According to GGA-PBEsol, VP2 (C2/m) (constrained to the WP2 lattice) has a mean nearest-neighbour distance of 2.410 Å and a mean distance between the vanadium site and the 11 closest atoms of 2.652 Å.

At the r2SCAN meta-GGA level, an isolated sheet of Bi2S3 shows a mean nearest-neighbour distance of 2.781 Å, a height difference Δz between the highest and lowest atoms of 6.607 Å, a cell length a of 4.028 Å and an average distance from the S site to the atoms in its nearest-neighbour shell of 2.858 Å.